First-principles data

Q: What does GGA-PBE give for a sheet of Sb3BiSe2Te4?
A: The electron effective mass is 0.10 m0.

Task: estimate the GGA-PBEsol result for Sc4AgPb in No. 187.
Answer: heat of formation -0.3 eV atom⁻¹

Task: estimate the PET-OMAD-S (machine-learned potential) result for ordered Cd0.5Zn0.5O in No. 115 (strained +3% in shear between [110] and [001]).
Answer: elastic strain energy 1.503 meV per atom and τ_shear 1.141 GPa

Task: estimate the GGA-PBE result for tausonite (SrTiO3) (-1.2% [110] uniaxial strain) (remark: doubtful).
Answer: reciprocal of the direction-averaged inverse hole effective mass 1.179 m0

Q: What does GLLB-SC give for NaBiS2 in No. 141?
A: The reciprocal of the direction-averaged inverse hole effective mass is 0.165 m0.

Q: What does GGA-PBEsol give for K3P in P63/mmc?
A: The heat of formation is -0.2 eV atom⁻¹.

Q: What does PBE+D3 give for Al2O3 in R3m (+2.4% uniaxial strain along [0001]) (remark: doubtful)?
A: The calculated E_g (direct) is 4.054 eV.
In experiments on unstrained Al2O3 (α (corundum), R-3c), the band gap is 9.0 eV (approximate value).

Q: What does mBJ give for In2Ga3AlSb6 in No. 8?
A: The electron effective mass is 0.06 m0.

Q: What does GGA-PBEsol give for Y2Re4SiGeC2 in No. 38?
A: The mean density of states in a window of roughly ±0.2 eV centred on E_F is 0.469 states/eV per atom.

Task: estimate the HSE06@PBE result for a two-dimensional crystal of BiSbS3.
Answer: calculated E_g (direct) 1.746 eV

Q: What does GGA-PBEsol give for stishovite (SiO2) (-3.6% [110] uniaxial strain)?
A: The static relative permittivity is 10.
As measured, unstrained SiO2 (amorphous, quartz glass) has a static permittivity of 3.8.

Task: estimate the PBE+U result for CuCoF3 in No. 167.
Answer: maximum local spin moment 2.790 Bohr magnetons

Q: What does GGA-PBEsol give for cubic BaZrO3 in Pm-3m?
A: The ε_∞ (isotropic average) is 4.941, the zero-frequency electronic refractive index (directional average) is 2.223 and the n_e − n_o is 0.000.
Experimentally, BaZrO3 (Pm-3m) has an electronic permittivity of 4.

Q: What does GGA-PBE give for IrPtGeSi in Pm (+1% biaxial strain in the (010) plane)?
A: The mean density of states in a window of roughly ±0.2 eV centred on E_F is 0.183 states/eV per atom, the elastic strain energy is 2.637 meV per atom and the direction-averaged in-plane stress σ_ip (positive for tension) is 2.728 GPa.

Task: estimate the GGA-PBEsol result for TiSe2 in No. 137 (at the lattice parameters of ZrSe2).
Answer: average nearest-neighbour interatomic distance 2.612 Å and average distance from the Ti site to its 8 nearest neighbors 2.851 Å

Q: What does GGA-PBE give for Ti5SnN6 in C2/m (+1.5% biaxial strain in the (001) plane)?
A: The maximum distance from Ti to its first-shell neighbors is 2.326 Å and the strain perpendicular to the (001) plane is -1.022 %.

Task: estimate the GGA-PBEsol result for GeSiCSn in P3m1.
Answer: mean density of states in a window of roughly ±0.4 eV centred on E_F 0.299 states/eV per atom

Q: What does GGA-PBEsol give for Y2InGaO6 in No. 146?
A: The lowest optical-branch frequency at the BZ center (negative for an imaginary mode) is 143.3 cm-1.

Task: estimate the GGA-PBEsol result for TiTa2NbO8 in No. 65.
Answer: mean density of states in a window of roughly ±0.4 eV centred on E_F 0.540 states/eV per atom

Q: What does PBE0@PBE give for ordered HfS1.75Se0.25 in No. 156?
A: The calculated E_gap is 1.9 eV.

Task: estimate the r2SCAN+D3(BJ) result for rutile TiO2 in No. 136 (+1% biaxial (001) strain at constant perpendicular cell length).
Answer: elastic strain energy 3.128 meV per atom and direction-averaged in-plane stress σ_ip (positive for tension) 4.720 GPa

Task: estimate the GGA-PBE result for AlN.
Answer: θ_D from the mean sound velocity 924.8 K
Experiment gives AlN (P63mc) a Debye temperature of 1150 K (298 K).

Q: What does PET-MAD-S 1.6 (machine-learned potential) give for PbZnSSe in No. 156 (remark: without LO-TO splitting)?
A: The highest-frequency Γ mode without LO–TO splitting is 319 cm-1.

Q: What does r²SCAN give for Hf2CSi in Pmc21?
A: The mean density of states in a window of roughly ±0.2 eV centred on E_F is 0.200 states/eV per atom.